DFT results

Li$_{3}$AsO$_{4}$ (I$\bar{4}$2m) by GAM => electron effective mass m* 0.59 m0
Cd$_{2}$InPN$_{4}$ (Pmn2$_{1}$) by r2SCAN+D4 => electron effective mass m* 0.20 m0